| Formula | Space group | Method | Result |
|---|---|---|---|
| tetragonal Fe$_{8}$Si | I4/mmm, tetragonal | r²SCAN | imaginary part of the interband dielectric function at 3 eV 14; imaginary part of the interband dielectric function at 5 eV 6.6 |
| β-DyH$_{2}$ | - | r²SCAN | imaginary part of the interband dielectric function at 3 eV 7.4; imaginary part of the interband dielectric function at 5 eV 4.7 |
| orthorhombic Y$_{6}$RuPd$_{5}$ | Cmmm, orthorhombic | r²SCAN | imaginary part of the interband dielectric function at 0.5 eV 52; imaginary part of the interband dielectric function at 0.75 eV 23; imaginary part of the interband dielectric function at 1 eV 17; imaginary part of the interband dielectric function at 1.25 eV 15; imaginary part of the interband dielectric function at 1.5 eV 14; imaginary part of the interband dielectric function at 2 eV 10 |
| MgZn2-type W$_{2}$Ni$_{3}$Si | - | r²SCAN | imaginary part of the interband dielectric function at 3 eV 18; imaginary part of the interband dielectric function at 5 eV 9.4 |
| Sr2Rh2Zn3 | C2/m | r²SCAN | imaginary part of the interband dielectric function at 3 eV 7.4; imaginary part of the interband dielectric function at 5 eV 3.5 |
| rhombohedral YRh$_{4}$CuSn$_{2}$ | R$\bar{3}$m, rhombohedral | r²SCAN | imaginary part of the interband dielectric function at 0.5 eV 44; imaginary part of the interband dielectric function at 0.75 eV 30; imaginary part of the interband dielectric function at 1 eV 23; imaginary part of the interband dielectric function at 1.25 eV 25; imaginary part of the interband dielectric function at 1.5 eV 17; imaginary part of the interband dielectric function at 2 eV 19 |
| NH4Te2·NH3 | P1 | r2SCAN+rVV10 | imaginary part of the interband dielectric function at 3 eV 2.1; imaginary part of the interband dielectric function at 5 eV 2.7 |
| orthorhombic Ca$_{3}$Mg$_{4}$Au$_{4}$ | Immm, orthorhombic | r²SCAN | imaginary part of the interband dielectric function at 3 eV 5.2; imaginary part of the interband dielectric function at 5 eV 4.1 |
| Ti6In2CO | Fm-3m | r²SCAN | imaginary part of the interband dielectric function at 0.5 eV 60; imaginary part of the interband dielectric function at 0.75 eV 41; imaginary part of the interband dielectric function at 1 eV 26; imaginary part of the interband dielectric function at 1.25 eV 21; imaginary part of the interband dielectric function at 1.5 eV 19; imaginary part of the interband dielectric function at 2 eV 23 |
| Pd8AuBi2 | C2/m | r²SCAN | imaginary part of the interband dielectric function at 0.5 eV 104; imaginary part of the interband dielectric function at 0.75 eV 65; imaginary part of the interband dielectric function at 1 eV 47; imaginary part of the interband dielectric function at 1.25 eV 33; imaginary part of the interband dielectric function at 1.5 eV 27; imaginary part of the interband dielectric function at 2 eV 20 |
| tetragonal La$_{2}$MgPd$_{4}$Sb$_{3}$ | P$\bar{4}$m2, tetragonal | r²SCAN | imaginary part of the interband dielectric function at 3 eV 10; imaginary part of the interband dielectric function at 5 eV 7.9 |
| ScZrZn6 | P-6m2 | r²SCAN | imaginary part of the interband dielectric function at 0.5 eV 90; imaginary part of the interband dielectric function at 0.75 eV 62; imaginary part of the interband dielectric function at 1 eV 52; imaginary part of the interband dielectric function at 1.25 eV 28; imaginary part of the interband dielectric function at 1.5 eV 23; imaginary part of the interband dielectric function at 2 eV 16 |
| tetragonal YAg$_{2}$ | I4/mmm, tetragonal | r²SCAN | imaginary part of the interband dielectric function at 0.5 eV 9.6; imaginary part of the interband dielectric function at 0.75 eV 9.8; imaginary part of the interband dielectric function at 1 eV 13; imaginary part of the interband dielectric function at 1.25 eV 18; imaginary part of the interband dielectric function at 1.5 eV 18; imaginary part of the interband dielectric function at 2 eV 17 |
| tetragonal Sc$_{2}$ZnIn | P4/mmm, tetragonal | r²SCAN | imaginary part of the interband dielectric function at 0.5 eV 4.9; imaginary part of the interband dielectric function at 0.75 eV 6.7; imaginary part of the interband dielectric function at 1 eV 21; imaginary part of the interband dielectric function at 1.25 eV 28; imaginary part of the interband dielectric function at 1.5 eV 30; imaginary part of the interband dielectric function at 2 eV 22 |
| tetragonal CaZrP | P4/nmm, tetragonal | r²SCAN | imaginary part of the interband dielectric function at 0.5 eV 0.49; imaginary part of the interband dielectric function at 0.75 eV 7.3; imaginary part of the interband dielectric function at 1 eV 12; imaginary part of the interband dielectric function at 1.25 eV 14; imaginary part of the interband dielectric function at 1.5 eV 14; imaginary part of the interband dielectric function at 2 eV 9.2 |
| orthorhombic Fe$_{2}$Si | Cmcm, orthorhombic | r²SCAN | imaginary part of the interband dielectric function at 3 eV 14; imaginary part of the interband dielectric function at 5 eV 8.4 |
| rhombohedral NbCo$_{4}$Ga$_{3}$ | R$\bar{3}$m, rhombohedral | r²SCAN | imaginary part of the interband dielectric function at 0.5 eV 43; imaginary part of the interband dielectric function at 0.75 eV 24; imaginary part of the interband dielectric function at 1 eV 18; imaginary part of the interband dielectric function at 1.25 eV 19; imaginary part of the interband dielectric function at 1.5 eV 22; imaginary part of the interband dielectric function at 2 eV 23 |
| Y8Si3SeS4 | R-3m | r²SCAN | imaginary part of the interband dielectric function at 0.5 eV 6.3; imaginary part of the interband dielectric function at 0.75 eV 3.9; imaginary part of the interband dielectric function at 1 eV 6.8; imaginary part of the interband dielectric function at 1.25 eV 6.9; imaginary part of the interband dielectric function at 1.5 eV 8.3; imaginary part of the interband dielectric function at 2 eV 9.0 |
| rhombohedral Ca$_{3}$LaMg$_{8}$ | R3m, rhombohedral | r²SCAN | imaginary part of the interband dielectric function at 3 eV 7.7; imaginary part of the interband dielectric function at 5 eV 3.3 |
| tetragonal SrAgAu$_{2}$Zn | I$\bar{4}$m2, tetragonal | r²SCAN | imaginary part of the interband dielectric function at 3 eV 4.3; imaginary part of the interband dielectric function at 5 eV 4.8 |
| tetragonal Zr$_{8}$Rh | I4/mmm, tetragonal | r²SCAN | imaginary part of the interband dielectric function at 0.5 eV 108; imaginary part of the interband dielectric function at 0.75 eV 76; imaginary part of the interband dielectric function at 1 eV 51; imaginary part of the interband dielectric function at 1.25 eV 30; imaginary part of the interband dielectric function at 1.5 eV 24; imaginary part of the interband dielectric function at 2 eV 15 |
| YNi4In | F-43m | r²SCAN | imaginary part of the interband dielectric function at 0.5 eV 126; imaginary part of the interband dielectric function at 0.75 eV 60; imaginary part of the interband dielectric function at 1 eV 50; imaginary part of the interband dielectric function at 1.25 eV 38; imaginary part of the interband dielectric function at 1.5 eV 29; imaginary part of the interband dielectric function at 2 eV 12 |
| cubic V$_{6}$AlSn | Pm$\bar{3}$, cubic | r²SCAN | imaginary part of the interband dielectric function at 3 eV 20; imaginary part of the interband dielectric function at 5 eV 8.5 |
| monoclinic RhIr$_{2}$Cu | C2/m, monoclinic | r²SCAN | imaginary part of the interband dielectric function at 3 eV 16; imaginary part of the interband dielectric function at 5 eV 6.0 |